{"formula": "cubic TiCu3Te4", "sg": "P-43m, no. 215", "case": "(100) slab, sites: 2", "xc": "RPA, on RPBE's structures", "remark": "relaxed again to a volume 14% larger than its try's", "adsorption energy of CO in the RPA [eV]": -0.94}
{"formula": "monoclinic Bi3Pt4Sb5", "sg": "Pm, no. 6", "case": "(100) slab", "xc": "RPA, on RPBE's structures", "adsorption energy of CO in the RPA [eV]": -0.82}
{"formula": "rhombohedral ZnNi2Ge3", "sg": "R3m, no. 160", "case": "(0001) slab, sites: 2", "xc": "RPA, on RPBE's structures", "adsorption energy of CO in the RPA [eV]": -0.70}
{"formula": "tetragonal Zn2Rh3Ti", "sg": "P4/nmm, no. 129", "case": "(001) slab, sites: 2", "xc": "RPA, on RPBE's structures", "adsorption energy of CO in the RPA [eV]": -1.53}
{"formula": "cubic BiPtSb", "sg": "P213, no. 198", "case": "(100) slab, sites: 2", "xc": "RPA, on RPBE's structures", "adsorption energy of CO in the RPA [eV]": -0.47}
{"formula": "orthorhombic Al2Rh3Ti", "sg": "Immm, no. 71", "case": "(010) slab", "xc": "RPA, on RPBE's structures", "adsorption energy of CO in the RPA [eV]": -1.34}
{"formula": "tetragonal WPd2CuTe4", "sg": "P-42m, no. 111", "case": "(001) slab, sites: 2", "xc": "RPA, on RPBE's structures", "remark": "relaxed again to a volume 12% larger than its try's", "adsorption energy of CO in the RPA [eV]": -0.36}
{"formula": "tetragonal Nb4Na2O5Cl2", "sg": "I4/mmm, no. 139", "case": "(001) slab, sites: 1", "xc": "RPA, on RPBE's structures", "adsorption energy of CO in the RPA [eV]": -0.17}
{"formula": "monoclinic Mo2Zr2C3", "sg": "C2/m, no. 12", "case": "(31-1) slab, sites: 2", "xc": "RPA, on RPBE's structures", "adsorption energy of CO in the RPA [eV]": -1.20}
{"formula": "monoclinic TaZr7Hf4N12", "sg": "C2/m, no. 12", "case": "(001) slab, sites: 2", "xc": "RPA, on RPBE's structures", "adsorption energy of CO in the RPA [eV]": -0.47}
{"formula": "Ir2ZrAl", "sg": "P4/mmm", "case": "(111) surface, sites: 2", "xc": "RPA, on RPBE's structures", "adsorption energy of CO in the RPA [eV]": -1.27}
{"formula": "tetragonal AlZn2Nb", "sg": "P42/mmc, no. 131", "case": "(111) slab", "xc": "RPA, on RPBE's structures", "adsorption energy of CO in the RPA [eV]": -2.06}
{"formula": "monoclinic MoZrSc2N4", "sg": "P2/c, no. 13", "case": "(10-1) slab, sites: 2", "xc": "RPA, on RPBE's structures", "adsorption energy of CO in the RPA [eV]": -1.13}
{"formula": "monoclinic Bi2Pd5", "sg": "C2/m, no. 12", "case": "(20-1) slab", "xc": "RPA, on RPBE's structures", "adsorption energy of CO in the RPA [eV]": -0.87}
{"formula": "Sc2HfTaN4", "sg": "P4/mmm", "case": "(100) surface, sites: 2", "xc": "RPA, on RPBE's structures", "adsorption energy of CO in the RPA [eV]": -1.25}
{"formula": "monoclinic zirconium diphosphide", "sg": "C2/m, no. 12", "case": "(20-1) slab", "xc": "RPA, on RPBE's structures", "adsorption energy of CO in the RPA [eV]": -0.65}